Simulation summary

formula	symmetry	functional	ħω_p [eV]	root mean square (RMS) electron velocity on the Fermi surface [×10⁵ m/s]	product of electrical resistivity ρ and carrier mean free path λ [×10⁻¹⁶ Ω m²]	ω_p,min [eV]	ω_p,max [eV]	ρ_0λ along the best axis [×10⁻¹⁶ Ω m²]
AgLa3Rh	P-1	r²SCAN	2.41	2.63	23.6	2.20	2.60	21.1
Cu3Ni4Sn	Pmma	r²SCAN	4.25	4.13	11.8	3.90	4.43	10.5
Bi4In6Sn	P-6m2	r2SCAN+rVV10	4.51	7.43	19.4	3.71	5.79	13.4
Ni8Si	I4/mmm	r²SCAN	5.37	3.83	7.54	5.35	5.43	6.98
Bi6IrRh	C2/m	r2SCAN+rVV10	1.01	4.42	237	0.99	1.05	230
Al4NiPd3Y2	P-4m2	r²SCAN	5.02	5.11	10.7	3.96	5.47	8.66
Al2C2La	P-3m1	r²SCAN	4.53	7.06	17.2	1.28	5.47	11.9
Ag2TeS3	C2/c	r²SCAN	0.35	2.08	906	0.22	0.47	588
CaCu3Mg2	P63/mmc	r²SCAN	5.42	7.38	13.0	5.25	5.51	12.5
Al4Au3La2Zn	P-4m2	r²SCAN	4.70	6.28	14.7	3.57	5.17	12.3
MgAu5	C2/m	r²SCAN	7.31	11.2	10.7	6.90	7.99	9.28
Ag4Ba2MgSn3	P-4m2	r²SCAN	3.88	6.31	21.7	3.19	4.19	18.8
CoIr3	Pmm2	r²SCAN	6.21	5.13	7.04	5.74	7.03	5.94
Au6InZr	C2/m	r²SCAN	3.82	6.69	24.3	2.94	4.48	17.9
AuCa3Zn8	R3m	r²SCAN	4.39	6.14	16.4	4.38	4.39	16.3
In4Ni15Zr	P4/mmm	r²SCAN	2.94	2.47	18.0	2.04	3.29	14.3